SbSnZr [Fddd], 121Sb Mössbauer resonance by r2SCAN → isomer shift at Sb nuclei (InSb standard) -0.33 mm/s, quadrupolar coupling constant at the Sb nucleus 9.63 mm/s, Sb-site V$_{zz}$ -22.0 ×10²¹ V/m², EFG asymmetry (Sb) 0.80
LiSe$_{4}$TiU [Imma] by r2SCAN → cell volume per atom 25.2 Å3/atom
VMo2S4 [C2/c] by r2SCAN → average QTAIM atomic volume of V 10.6 Å³, average QTAIM atomic volume of Mo 12.8 Å³, average QTAIM atomic volume of S 20.0 Å³
At$_{2}$Na$_{4}$O [I4/mmm] by r2SCAN+rVV10 shifted to the HSE06 gap → n$_{o}$(589 nm) 1.99, index of refraction along c at a wavelength of 589 nm 2.00